Simulation summary

a free-standing (210) film of 3 cation layers cut from antipolar orthorhombic (Pbca) Hf0.5Zr0.5O2, indexed on a 10.0 × 5.2 × 5.1 Å cell, Hf and Zr in alternate planes, bare
functional: PBEsol on r²SCAN+rVV10 geometries
remark: not checked against measurements
energy of the crystal that it was cut from relative to the bulk monoclinic (P21/c) phase: 41.1 meV per cation

a free-standing (011) film of 8 cation layers cut from polar orthorhombic (Pca21) HfO2, polar axis c, 1×2 cell, with 1 × (F⁻ added on the positive face and O replaced by F on the negative face) per 74 Å² cell
functional: one-shot HSE06 on r²SCAN+rVV10 orbitals and geometries
remark: not checked against measurements
energy of the crystal that it was cut from relative to the bulk monoclinic (P21/c) phase: 71.9 meV per cation

a free-standing (110) film of 8 cation layers cut from tetragonal (P42/nmc) ZrO2, indexed on a 3.6 × 3.6 × 5.2 Å cell, with 2 × (O replaced by 2 F) on each face per 26 Å² cell
functional: r²SCAN on r²SCAN+rVV10 geometries
remark: not checked against measurements
energy of the crystal that it was cut from relative to the bulk monoclinic (P21/c) phase: 79.8 meV per cation